Q: What does HSE06 hybrid DFT give for K2MgCl4 in I4/mmm?
A: The theoretical minimum direct energy gap is 6.63 eV and the theoretical band gap with SOC is 6.37 eV.

Q: What does HSE06 hybrid DFT give for BaLa2O4 in C2/c?
A: The theoretical minimum direct energy gap is 4.79 eV and the theoretical band gap with SOC is 4.71 eV.

Task: estimate the HSE06 hybrid DFT result for Rb2Tl2PbBr6 in C2/m.
Answer: theoretical minimum direct energy gap 3.80 eV, theoretical band gap with SOC 3.11 eV and theoretical minimum direct band gap with spin-orbit coupling 3.21 eV

Q: What does HSE06 hybrid DFT give for TlRuCl6 in C2/c?
A: The theoretical minimum direct energy gap is 0.64 eV.